Calculated properties

Formula, Case, Method, Remark, Electric quadrupole interaction constant eQV_zz/h of O-17 [MHz], Spin-up minus spin-down electron count in the atom's Voronoi cell [electrons]
α-quartz SiO2, "substitutional arsenic impurity at the silicon site paired with a substitutional phosphorus impurity at the silicon site, charge -1, spin 1/2, about C1 symmetry, nucleus: O with 1 Si at 1.57 Å and 1 As at 1.93 Å, 1.93 Å from the atom with the most spin", r²SCAN on HSE06 geometries, this charge is never the stable one, -3.15, 0.069
monoclinic HfO2, "substitutional aluminum impurity at the hafnium site paired with a vacancy on the oxygen sublattice, charge 0, spin 1/2, on the O site with 3 Hf at a mean 2.08 Å, about C1 symmetry, nucleus: O with 3 Hf at 2.06 to 2.10 Å, 2.1 Å from the atom with the most spin", r²SCAN on HSE06 geometries, -, -1.19, 0.053